Computed values

copper, (110) slab, film thickness 6.3 Å by r2SCAN (remark: doubtful: it includes the strain energy of another functional's geometry) → surface energy per unit area 1.79 J/m²; vs experimental value: Cu (Fm-3m): mean surface energy 1.67 J/m² (near melting point)
TiW in Cmmm, #65, (010) slab, film thickness 13.7 Å by PET-MAD-S 1.6 (machine-learned potential) → surface energy per unit area 2.60 J/m²